Formula & Symmetry & System & Functional & Result \\
\hline
C14H12Cl6Si2 & P-1 & at 0.5 GPa & HSE06+D3 & longest distance from H to its first shell of neighbours 1.096 Å; change in volume -4.747 % \\
C4H8N2OS & P21/c & at 4 GPa & r²SCAN+D3(BJ) & longest distance from H to its first shell of neighbours 1.091 Å; change in volume -18.01 % \\
C$_{18}$H$_{14}$O$_{2}$S$_{2}$ & #2 & at 4 GPa & r²SCAN+D3(BJ) & longest distance from H to its first shell of neighbours 1.105 Å; change in volume -15.98 % \\
C$_{14}$H$_{16}$N$_{2}$O$_{6}$ & #2 & - & r²SCAN+D3(BJ) & longest distance from H to its first shell of neighbours 1.100 Å \\